(100)-oriented Si$_{0.5}$Ge$_{0.5}$ with a bare surface (tilted dimers, p(2×2) superstructure), Ru atom (bonded to H and 6 C, and to 2 Si and Ge of the surface) of intact adsorbed Ru(EtCp)2, areal coverage of 0.82 per square nanometer by HSE06 ΔSCF on r2SCAN+rVV10 geometries (remark: its lab check passed, but had no case like this; one random arrangement of the alloy; partly dissociated, with a bond stretched by over 18%; its calibration, in a metal, may not carry over; less sure for a transition metal in a compound) -> BE(Ru 3d5/2) relative to E$_{vac}$ of the surface prior to adsorption (single-line experimental calibration) 285.33 eV
reaction Ru(Cp)* → Ru(cyclo[CCHCHCHCH])* + H* on Al/Ru-terminated RuAl(110) by optB88-vdW//rev-vdW-DF2 (remark: the same calculation in rev-vdW-DF2 missed its lab check) -> transition-state energy relative to the adsorbed reactant 1.14 eV
bare amorphous Al$_2$O$_3$ substrate, surface Al atom (bonded to 4 O; 2.4 Å below the adsorbate-free surface's top heavy atom) beside reacted InMe3 (split into C2H6In (on O) and CH3 (on Al)), areal coverage of 0.90 per square nanometer by r2SCAN ΔSCF on r2SCAN+rVV10 geometries (remark: its lab check passed, but had no case like this; one small patch, and a learned potential made the glass; other products may be lower) -> Al 2p3/2 BE shift from the substrate signal 0.32 eV, initial-state contribution to the Al 2p3/2 core-level shift relative to the substrate peak 0.28 eV, final-state contribution to the Al 2p3/2 core-level shift relative to the substrate peak 0.04 eV
isolated Ir atom dissolved in compacted a-SiO$_2$, charge state +1, ground-state site in each structural model, averaged over models by DFT-r2SCAN (remark: the glass is a bond-switching model) -> QTAIM charge of Ir 0.39 e, total magnetic moment 2 μ_B
amorphous gallium zinc oxide with an atomic Ga:Zn ratio of 1:2, O atom (neighbours Zn at 1.88 Å (which has 2 O), Zn at 1.89 Å (4 O), Zn at 1.93 Å (4 O); 3.45 Å from the defect) at an O vacancy holding one H (charge 0; as H on metal; the missing O was bonded to 1 Ga and 3 Zn; nearest metals Ga at 2.0 Å, Zn at 2.0 Å, Zn at 2.5 Å, Zn at 2.5 Å and Zn at 2.8 Å) by LAK on r2SCAN geometries (remark: not checked against measurements; a learned potential made the glass; this form is never the stable one in HSE06) -> A$_{iso}$(¹⁷O) -111 MHz, principal value of A(¹⁷O) with the smallest magnitude -91.0 MHz, principal value of A(¹⁷O) with the second-largest magnitude -91.0 MHz, principal ¹⁷O hyperfine coupling constant of largest magnitude -150 MHz
reaction MoCp2Cl2* → MoCp2Cl* + Cl* on Mo(110) precovered with 11.4 H per nm², periodic surface cell of 1.75 square nanometres by harmonic transition-state theory on r2SCAN+rVV10//rev-vdW-DF2 (remark: the same calculation in rev-vdW-DF2 missed its lab check on clean surfaces' barriers; any barrier to entering the layer is left out; may be too fast, as any rise to the separated fragments isn't counted) -> log10 of the probability of reaction per impinging gas molecule at 300 °C, provided the layer does not block it 0.0
reaction NiO(iPr-dad)* → Ni(iPr-dad)* + O* on Ni(111), iPr-dad: 1,4-diisopropyl-1,4-diazabutadiene by harmonic transition-state theory on r2SCAN+rVV10//rev-vdW-DF2 (remark: the same calculation in rev-vdW-DF2 missed its lab check on barriers; the saddle has no imaginary mode on a rigid slab) -> log10 of the backward rate constant in site⁻¹ s⁻¹ at 300 °C and unit coverages 13.1
a-In–Ga–Zn–O with cation ratio In:Ga:Zn = 3:1:2, O atom (neighbours Ga at 1.85 Å (which has 3 O), Zn at 1.95 Å (4 O), In at 2.08 Å (5 O); 3.04 Å from the defect) at an O vacancy with one H 2.2 Å away (charge 0; as H on metal; the missing O was bonded to 2 In and 1 Ga; the metals nearest to the vacant site are Ga at 1.7 Å, In at 2.0 Å, In at 2.4 Å, Ga at 3.4 Å and Zn at 3.5 Å) by DFT-r2SCAN (remark: a learned potential made the glass; this form is never the stable one in HSE06) -> local s spin magnetization inside the PAW sphere 0.006 electrons, p-orbital spin population in the atom's PAW sphere 0.042 electrons
lanthanum-doped ZrO$_2$ in the polar Pca2_1 phase, La on 12.5% of cation sites with compensating V_O on 3.12% of O sites, ε$_{xx}$ = ε$_{yy}$ = +2% referred to the polar phase's (001) plane, this phase's own lowest-energy orientation, one SQS realization, Zr$_{28}$La$_4$O$_{62}$ by DFT-r2SCAN (remark: not checked against measurements; the best-oriented polar phase is strongly distorted) -> shortest axis of the pseudocubic unit cell 5.106 Å, intermediate-length cell edge in the pseudocubic setting 5.253 Å, longest pseudocubic lattice constant 5.401 Å
amorphous Ga2O3, Ga atom (neighbours O at 1.79, 1.83, 1.86 and 2.02 Å; nearest metal Ga at 2.82 Å; 2.17 Å from the defect) at an O vacancy (charge +1; the missing O was bonded to 3 Ga; nearest metals Ga at 1.9 Å, Ga at 2.2 Å, Ga at 3.1 Å, Ga at 3.1 Å and Ga at 3.2 Å) by LAK on r2SCAN geometries (remark: not checked against measurements; a learned potential made the glass; the isotropic part lacks core polarization; this form is never the stable one in HSE06) -> ⁶⁹Ga isotropic HFC constant 78.9 MHz, ⁶⁹Ga principal HFCC (smallest in magnitude) 72.9 MHz, ⁶⁹Ga hyperfine coupling A$_{yy}$ (intermediate-magnitude principal value) 73.3 MHz, ⁶⁹Ga hyperfine principal value (largest in magnitude) 90.5 MHz
tetragonal (P42/nmc) phase of Hf$_{0.5}$Zr$_{0.5}$O$_2$ doped with Ba on 6.25% of cation sites, with 3.12% of the O sites vacant for charge compensation, ε$_{xx}$ = ε$_{yy}$ = +2% referred to the polar phase's (111) plane, this phase's own lowest-energy orientation, one SQS realization, Hf$_{15}$Zr$_{15}$Ba$_2$O$_{62}$ by DFT (LDA) (remark: the same calculation in r2SCAN+rVV10 missed its lab check; the polar phase is strongly distorted; the tetragonal cell is distorted, and is tetragonal only on average) -> energy difference from the polar Pca2_1 film, E − E$_{film}$(Pca2_1) 6.1 meV per formula unit
surface reaction CH$_2$C(O)CHCO_ads → CH$_2$C(CH)O_ads + CO_ads over Pt(111) by optB88-vdW//rev-vdW-DF2 (remark: the same calculation in rev-vdW-DF2 missed its lab check) -> transition-state energy relative to the adsorbed reactant 0.88 eV
GaN(0001), with NH2 on three in four of the top Ga atoms and NH3 on the rest, after replacing 1.0 NH2 per nm² by Br, reaction NH2(surface) + 1/2 Br2(g) → Br(surface) + 1/2 N2(g) + H2(g), 1.05 nm² cell by rev-vdW-DF2//r2SCAN+rVV10 (remark: not checked against measurements; the polar slab has an unscreened field) -> coverage-averaged reaction energy, 0 → this coverage -0.83 eV
low quartz (silica), (K$_{\mathrm{i}}$–C$_{\mathrm{O}}$) defect complex, spin magnetic moments of 0 and 1 μB in charge states +3 and +2, respectively by DFT-HSE06 (remark: it has rearranged away from the named sites; the same atoms are lower as another defect; the pair isn't bound at some charges; an unsure charge correction; such energies were too low in their lab check) -> photon energy of vertical emission on electron capture at charge +3, if radiative 4.64 eV, vertical optical ionization energy, hole to the valence band, initial charge state +3 3.18 eV
O(2×2)/Ru(0001) surface with hcp-site O at 1/4 ML coverage, C atom (bonded to 3 H and Hf) of intact adsorbed Hf(MeCp)2Me(OMe), areal coverage of 0.57 per square nanometer by r2SCAN on r2SCAN+rVV10 geometries (remark: at best metastable, as a reacted form is lower) -> ground-state q$_{Bader}$(C) -0.35 e, Bader charge on C in the core-hole state, including the charge of the hole -1.22 e, adsorbate Bader electron gain in the core-hole state (overstates charge transfer) 0.45
α-In$_2$Se$_3$-type Al$_2$SSe$_2$ monolayer ordered S-Al-Se-Al-Se upward, polar form with its fourfold metal at the bottom, uniform polarization reversal at fixed lattice by DFT (LDA) (remark: not checked against measurements) -> forward switching barrier from the polar form 99.01 meV per 5-atom cell, switching barrier back from the reversed form 45.04 meV per 5-atom cell